When the dissociation of Al(CH3CH(CH2)CH3)3F* into Al(CH3CH(CH2)CH3)2F* and CH3CH(CH2)CH3* on Al/Ru-terminated RuAl(110) is calculated with harmonic transition-state theory on optB88-vdW//rev-vdW-DF2 (remark: the same calculation in rev-vdW-DF2 missed its lab check on barriers), the log10 of the forward rate coefficient in s⁻¹ at 200 °C is 9.2, the log10 of the forward rate coefficient in s⁻¹ at 300 °C is 10.0, the log10 of the forward rate coefficient in s⁻¹ at 400 °C is 10.5 and the log10 of the reverse rate coefficient in s⁻¹ per surface site at 300 °C, for unit coverages of the reacting species is 2.0.

When rhombohedral lithium metaniobate [R3c, No. 161] (LiNbO3 prototype, isotropic in-plane tensile strain in (11-20), out-of-plane dimension relaxed) is calculated with GGA-PBEsol (remark: past the first instability in r2SCAN), the mean in-plane true stress σ_∥ (biaxial ε = 8%) is 11.7 GPa, the mean in-plane true stress σ_∥ (biaxial ε = 10%) is 12.4 GPa, the mean in-plane true stress σ_∥ (biaxial ε = 12%) is 13.0 GPa, the mean in-plane true stress σ_∥ (biaxial ε = 14%) is 13.2 GPa, the mean in-plane true stress σ_∥ (biaxial ε = 15%) is 13.0 GPa and the mean in-plane true stress σ_∥ (biaxial ε = 16%) is 11.7 GPa.

When an O atom (bonded to 1 In and 2 Ga; to 2 In and 2 Ga without the defect; 3.20 Å from the defect) at an O vacancy holding two H (charge 0; as two H on metals; the missing O was bonded to 2 In and 1 Ga; nearest metals Ga at 1.9 Å, Ga at 2.7 Å, In at 2.9 Å, Ga at 3.2 Å and In at 3.3 Å) in amorphous In-Ga oxide (In:Ga = 1:2) is calculated with LAK on r²SCAN geometries (remark: such values missed their lab check; a learned potential made the glass), the ¹⁷O QCC (C_Q) is 3.88 MHz.

When F on O's site next to Hf on Al's site in theta-Al2O3 [C2/m] (charge -1, spin 1/2, on the O site with 3 Al at a mean 1.83 Å and the Al site with 6 O at a mean 1.93 Å, about C1 symmetry, nucleus: Al with 5 O at 1.85 to 2.03 Å, 2.86 Å from the atom with the most spin) is calculated with DD-PBE0 on HSE06 geometries (remark: the isotropic part lacks core polarization), the isotropic component of the aluminum-27 hyperfine interaction is 257 MHz and the axial part b of the aluminum-27 hyperfine interaction (A∥ = A_iso + 2b) is 14.5 MHz.

We ran r²SCAN on a substitutional carbon impurity at the oxygen site in ordered Hf0.5Zr0.5O2 [Pc, No. 7] (initially on an O site coordinated by 2 Hf + 2 Zr (mean bond 2.19 Å), after trapping an electron on an O site with 2 Hf + 2 Zr (mean bond 2.19 Å), magnetic moment 0 μB for q = +4 and 1 μB for q = +3, q = +3 in its metastable geometry) (remark: it has rearranged away from the named sites; such energies were too low in their lab check) and found that its E_abs for electron photoemission to the conduction band from q = +3 (vertical) is 2.23 eV.

We ran HSE on a substitutional rhodium impurity at the gallium site in monoclinic gallia (charge +1, spin 1/2, on the Ga site with 6 O at a mean 2.00 Å, about Cs symmetry, nucleus: O with 2 Ga at 1.86 to 1.98 Å and 1 Rh at 1.97 Å, 1.97 Å from the atom with the most spin, mean of 2 alike) and found that its PAW-sphere p spin population of the atom is 0.030 electrons.

When cobalt at an interstitial site in diamond cubic elemental silicon [Fd-3m, No. 227] (defect charge +1, spin moment 2 μ_B, concentration 1·10²⁰ cm⁻³, neglecting scattering by free electrons and holes) is calculated with PBEsol (partly with r²SCAN force constants) + T-matrix and Boltzmann transport (remark: the same calculation in r2SCAN missed its lab check on dopants that give free carriers; leaves out scattering by the defect's spin or reorientation; sensitive to a small gap between the defect's levels), the average inverse relaxation time for phonon-defect scattering at 1 THz is 0.19 ns⁻¹, the average inverse relaxation time for phonon-defect scattering at 1.5 THz is 1.3 ns⁻¹, the average inverse relaxation time for phonon-defect scattering at 2 THz is 7.0 ns⁻¹, the average inverse relaxation time for phonon-defect scattering at 3 THz is 160 ns⁻¹, the average inverse relaxation time for phonon-defect scattering at 4 THz is 97 ns⁻¹ and the average inverse relaxation time for phonon-defect scattering at 6 THz is 62 ns⁻¹.

We ran LAK + defect scattering theory on a pair made of a vacant zirconium site and hydrogen at an interstitial site in tetragonal zirconium trialuminide [I4/mmm, No. 139] (tetragonal D0₂₃ phase, Pearson symbol tI16) (remark: not checked against measurements) and found that its isotropic average of the dilute-limit defect resistivity per at.% is 38.3 μΩ cm per at.%.

We ran rev-vdW-DF2//r²SCAN+rVV10 on the etch step (*O)2SiF2 + CF4(g) → (*O)SiF3 + *OCF3 (CF4 breaking the Si-O back bond; once the site has reacted with 1 HF) on a-SiO2 with a surface fluorine concentration of 4.1 at./nm² (1.45 nm² slab cell, reaction at the Si with starting bonds of 1.56 and 1.57 Å to F and 1.60 and 1.60 Å to O, of which the 1.60 Å one is cleaved) (remark: r2SCAN+rVV10 missed its lab check on barriers; one patch of a glass that a learned potential made; one site of one small amorphous model; the surface is metastable, as it has a lower form) and found that its barrier height ΔE‡ above the adsorbed pre-reaction complex is 3.03 eV, its E_TS (relative to separated reactants) is 2.81 eV, its reverse activation barrier is 3.04 eV and its overall reaction barrier, taken as the greatest climb from any state to one after it is 3.03 eV.

When the reaction CH2CHCCH* → CH2CHCC* + H* on Si/Ti-terminated C54-TiSi2(131) (axes a < b < c) is calculated with rev-vdW-DF2, the TS C···H distance (bond cleavage) is 1.87 angstrom, the magnitude of the imaginary frequency at the transition state in the rigid-slab approximation is 768 cm⁻¹, the net QTAIM charge on the adsorbate in the transition state is -2.33 e and the ZPE(TS) − ZPE(reactant state) is -0.15 eV.

When mode I cleavage on (110) in cubic cerium(IV) oxide [Fm-3m, No. 225] (fluorite-type, stepped fracture plane, in-plane cell dimensions 3.85 Å and 10.88 Å) is calculated with PBEsol on rescaled r²SCAN geometries (remark: not checked against measurements; may depend on the slab's thickness), the ideal work of separation to form two relaxed surfaces in the most favorable configuration found with r2SCAN is 2.08 J m-2.

When the reaction AlBr2* + F* + HBr(g) → AlBr3* + HF(g) at a top Al atom (originally bonded to 5 F) on (11-20) face of alpha-AlF3 (A = 1.39 nm² per surface cell) is calculated with r²SCAN+rVV10 (remark: not checked against measurements; a state may be metastable), the reaction energy for uptake of the ligand is 0.65 eV.

We ran r²SCAN+rVV10 on one H2 molecule in a-Ta3N5 (at rest in the lowest-energy site of one cell, centered 2.58 Å from the nearest atom of the pristine glass, shortest contact H–N 2.45 Å) (remark: a learned potential made the glass; for the intact gas, which may also react with the glass) and found that its total Bader charge of the molecule is -0.02 e, its bond length of the molecule is 0.745 angstrom, its max. atomic displ. (host atoms) is 0.05 angstrom and its deformation energy of the glass is 0.03 eV.

We ran HSE06-D3(BJ)//r²SCAN+rVV10 on the reaction CH3* → CH2* + H* (decomposition of an adsorbed fragment; the group's H moves to a surface C atom that is bonded to its site) at two bonded surface atoms (C-CH3 and bare C) on otherwise H-covered diamond(110) (1.07 nm² cell) (remark: its k-points omit Γ, so the gap may be too wide) and found that its calculated band gap of the thin slab before the reaction step (surface states included) is 3.06 eV, its position of the slab's highest filled level on the vacuum scale prior to the reaction step is -3.99 eV, its E_LUMO − E_vac of the slab before reaction is -0.93 eV, its calculated band gap of the thin slab at the transition state (surface states included) is 2.65 eV and its calculated gap between the highest occupied and lowest unoccupied levels of the thin slab bearing the adsorbed products (surface states included) is 3.16 eV.

When an O atom (bonded to 1 In, 2 Ga and 1 Zn; to 1 In and 2 Ga without the defect; 3.96 Å from the defect) at an O vacancy holding two H (charge +2; as one H on metal and a hydroxyl; the missing O was bonded to 2 Ga and 1 Zn; nearest metals Ga at 1.8 Å, Ga at 1.9 Å, Zn at 2.6 Å, Ga at 2.9 Å and Ga at 3.7 Å) in amorphous phase of In-Ga-Zn-O with 1:4:1 cation stoichiometry is calculated with HSE06 on r²SCAN geometries (remark: such values missed their lab check; a learned potential made the glass), the ¹⁷O QCC (C_Q) is 1.96 MHz.

When the ligand transfer F* + AlCl(CH3)2 → Cl* + AlF(CH3)2, which hands Cl to a top Zn atom (originally bonded to 5 F; already with 1 Cl in place of as many F) on (110) ZnF2 (A = 1.65 nm² per surface cell) is calculated with RPBE//r²SCAN+rVV10 (remark: r2SCAN+rVV10 missed its lab check on barriers; a higher saddle may lie on the way; a lower path may exist; other bonds change too), the forward activation energy, relative to the initial state (IS) is 0.42 eV, the E_TS relative to the separated reactants is 0.15 eV and the reverse activation barrier relative to the adsorbed products is 0.05 eV.